Computed values

Compound; Symmetry; System; Method; Remark; Result
PbZnCu₂Se₃Te; Cm; -; SevenNet-l3i5 (machine-learned potential); without LO-TO splitting; highest-frequency Γ mode without LO–TO splitting 200 cm⁻¹
VZrS2Se2; P-3m1; -; HSE; -; net spin moment 0.17 μB/atom
Bi₂NiTi₆; P6̄2m; -; GGA-PBEsol; -; B_0 117 GPa
Co₈BC₃; C2/m; spins alternating (010) planes; HSE12; -; calculated bandgap energy 0.00 eV
In₂ZnCuY; I4mm; -; PET-OMat-S (machine-learned potential); -; mean atomic volume 21.1 Å^3/atom
Mg2Y3Sn; P-3m1; on the lattice of Mg2Y3Al; GGA-PBEsol; -; "C33 135.1 GPa; C44 27.37 GPa; VRH Poisson's ratio 0.284; longitudinal sound speed in the polycrystalline material 4.582 km s⁻¹; transverse sound velocity v_t of the polycrystalline aggregate 2.518 km s⁻¹; Θ_D (elastic) 285.8 K"
Mn4C; Pm-3m; on the lattice of Mn4N; r²SCAN+rVV10; -; net spin moment 2.53 μB/atom
Co₂Ti₃Si₃; Cmcm; -; PET-OMat-S (machine-learned potential); -; min. optical phonon freq. at Γ (imag. as negative) 88.18 cm⁻¹
AlGaPAs; P3m1; +1.5% biaxial strain in the (0001) plane; MS2; -; mean atomic volume 22.2 Å^3/atom
SnKAs; P6₃mc; on the lattice of KSnSb; rSCAN; -; electron effective mass 0.25 mₑ
Al₂Zn₂MgCa; P3̄m1; -; SevenNet-0 (machine-learned potential); -; "shear modulus (VRH average) 19.17 GPa; Young's modulus (Voigt–Reuss–Hill average) 50.64 GPa; C11 98.11 GPa; C12 48.05 GPa; C13 32.28 GPa; C33 45.56 GPa"
Ni₂Pt₃Fe; P1; Cm order; r²SCAN; -; "density of states N(E) averaged over approximately E_F ± 0.4 eV 0.696 states/eV per atom; spin polarisation near the Fermi level -52.62 %; highest spin moment of any atom 3.341 μB; configurational energy (C2/m ordering taken as zero) -19.92 meV atom⁻¹"
Ga₄Mn₃PdY₂; P4̄m2; -; v2-sregTM; -; net spin moment 1.04 μB/atom
AgAl5; P-3m1; -; PET-OMat-S (machine-learned potential); -; min. optical phonon freq. at Γ (imag. as negative) 59.54 cm⁻¹
Sc₃As₂S; P3̄m1; -; GGA-PBEsol; -; mean atomic volume 19.0 Å^3/atom
Pd₃CoFe₂; P2/m; -; PET-OMat-S (machine-learned potential); -; min. optical phonon freq. at Γ (imag. as negative) 72.33 cm⁻¹